Computed values

PBEsol ΔSCF on r²SCAN+rVV10 geometries gives a Ti atom (in C6H14O2Ti; bonded to 2 O, and to 3 O of the surface) of the adsorbed product of the step O-H* + O-Ti(OiPr)3* → (O)2Ti(OiPr)2* + iPrOH (earlier: Ti(OiPr)4 binds at O-H and loses OiPr as iPrOH) on hydroxylated monoclinic HfO2(-111), with 2.3 terminal OH and 2.3 bridging OH per nm² (coverage 0.76 per nm²) (remark: its lab check passed, but had no case like this; its calibration, in a metal, may not carry over; the product may have lower forms; less sure for a transition metal in a compound) a core-level Ti 2p3/2 binding energy (from the vacuum level of the adsorbate-free surface, calibrated to one measured line) of 461.82 eV.
RPBE ΔSCF on r²SCAN+rVV10 geometries predicts that a Ti atom (in I3Ti; bonded to 3 I, and to 3 N of the surface) of the adsorbed product of the step N-H* + TiI4 → N-TiI3* + HI on NH-terminated TiN(111) (1 ML of NH on the sites of the next N layer) (surface concentration Γ = 1.08 nm⁻²) (remark: its lab check passed, but had no case like this; an idealized termination; its calibration, in a metal, may not carry over; the product may have lower forms; less sure for a transition metal in a compound) has a core-level Ti 2p3/2 binding energy (from the Fermi level, calibrated to one measured line) of 455.34 eV.